Simulation summary

Formula, Space group, Case, Functional, Remark, Result
monoclinic In3AsP2 (101), Cc, "top layer In3AsP2, then In3AsP2", r2SCAN+rVV10, -, mean surface energy γ 0.79 J/m²; tensile surface stress averaged over both faces and all in-plane directions 0.5 N/m
tetragonal Rb3MnH5 (rubidium manganese hydride), I4/mcm, "(110) surface, top layer a half-occupied layer of Rb2H2, then Rb, from the bulk band edges", HSE, -, electron affinity (EA) 0.43 eV
orthorhombic Ga5As3Se3, Pmm2, point defect H(i), DD-RSH-CAM, further charges may be stable, (+/-) transition level above the valence band 1.59 eV; (+/-) transition level below the conduction band 0.11 eV
ZnSe (zinc selenide), -, (In(Zn)–H(i)) defect complex, HSE, -, complex binding energy for Fermi level at the valence band maximum (positive means attraction) -0.50 eV; complex binding energy for Fermi level in the middle of the gap (positive means attraction) -0.20 eV; complex binding energy for Fermi level at the conduction band minimum (positive means attraction) 0.81 eV; complex binding energy for neutral defects (positive means attraction) 2.02 eV